Simulation summary

Si(110)–SiO2 interface, Si atom (bonded to 4 Si at 2.33 to 2.38 Å; 2.9 Å into the Si from the interface) in a stack by r2SCAN ΔSCF on HSE06 geometries (remark: atoms' shifts narrowly missed their lab check; one small model of the interface; the frozen core made Si's shifts 12% too large in test molecules) => Si 2p core-level shift with respect to the mean binding energy in the silicon interior -0.01 eV